With PBEsol + Kubo-Greenwood, we obtain for randomly distributed substitutional Rh on Cu sites in CuAl2 (I4/mcm) (2.9 per 100 lattice sites, or 9% of the Cu sites, atoms at rest, averaged over directions) a residual electrical resistivity of 8.5 micro-ohm cm and a residual electrical resistivity normalized by defect concentration of 3.0 μΩ cm per % of sites.

With LDA + Kubo-Greenwood on PBEsol geometries, we obtain for randomly distributed substitutional Co on Ti sites in TiSi2 (Fddd) (11.9 per 100 lattice sites, or 36% of the Ti sites, atoms at rest, averaged over directions) a residual electrical resistivity of 222 micro-ohm cm and a residual electrical resistivity normalized by defect concentration of 19 μΩ cm per % of sites.

Calculations on randomly distributed substitutional Ti on W sites in W (Im-3m) (12.0 per 100 lattice sites, atoms at rest, averaged over directions) with r2SCAN + Kubo-Greenwood on PBEsol geometries (remark: the extrapolation to zero broadening is over 20% unsure; spin-orbit coupling, which is left out, would probably raise it) yield a residual electrical resistivity of 14.3 micro-ohm cm and a residual electrical resistivity normalized by defect concentration of 1.2 μΩ cm per % of sites.

Calculations on randomly distributed substitutional Hf on Ru sites in Ru (P63/mmc) (12.0 per 100 lattice sites, atoms at rest, averaged over directions) with r2SCAN + Kubo-Greenwood on PBEsol geometries yield a residual electrical resistivity of 54.1 micro-ohm cm and a residual electrical resistivity normalized by defect concentration of 4.5 μΩ cm per % of sites.